HSE06 run on potassium magnesium silicide K6MgSi8 (P2_12_12_1, No. 19) finished: theoretical direct band gap = 2.38 eV
HSE06 run on yttrium bismuth oxide YBiO4 (P2/c, No. 13) finished: theoretical direct band gap = 2.21 eV